Ca$_{3}$Cu$_{2}$ [Immm] by DFT-PBEsol => softest optical mode frequency at q = 0 (negative if unstable) 72.58 cm^-1
S$_{4}$SeSn [P2/m], 4 GPa by r2SCAN+rVV10 => cell parameter a 5.529 Å, b 3.581 Å, unit-cell parameter c 6.115 Å, theoretical density 4.470 g/cm^3, avg. NN distance r$_{NN}$ 2.513 Å, smallest first-neighbour distance of tin 2.541 Å